Task: estimate the r2SCAN result for a vacancy–hydrogen defect pair (V_{O}–H_{i}) in HZO in Pc, No. 7 (alloy with ordered site occupancy) (remark: the atom fills the vacancy).
Answer: binding energy (positive if they attract) (v_O(0) + H_i(+1) → v_O–H_i(+1)) 2.62 eV

Q: What does PBE0 give for N on O's site next to Sr on Hf's site in monoclinic HfO2 in P21/c (remark: N_O–Sr_Hf(0) has rearranged away from the named sites; the host may rearrange around N_O–Sr_Hf(0))?
A: The binding energy (positive if they attract) (N_O(+2) + Sr_Hf(-2) → N_O–Sr_Hf(0)) is 1.59 eV.